Calculated properties

Within ωB97M-V//PBE0-D3(BJ), the gas-phase reaction Ga(NMe2)3 + NH3 → Ga(NH2)(NMe2)2 + HNMe2 (remark: not checked against measurements; the barrier from the reactants' complex may be much higher) is found to have a one-step activation enthalpy at 298 K relative to the separated reactants of 1.6 kJ/mol, a one-step Gibbs free energy barrier at 298 K and 1 bar relative to the separated reactants of 46 kJ/mol, a one-step Gibbs free energy barrier at 500 K and 1 bar relative to the separated reactants of 76 kJ/mol and a one-step Gibbs free energy barrier at 700 K and 1 bar relative to the separated reactants of 106 kJ/mol.
Within PBE0-D3(BJ), the gas-phase reaction V(OiPr)4 + H2O → V(OH)(OiPr)3 + iPrOH (remark: not checked against measurements; the saddle lies below the separated products; the barrier from the reactants' complex may be much higher) is found to have a one-step activation enthalpy at 298 K relative to the separated reactants of 16.1 kJ/mol and a single-step activation entropy from isolated reactants at T = 298 K, p = 1 bar of -166 J/(mol K).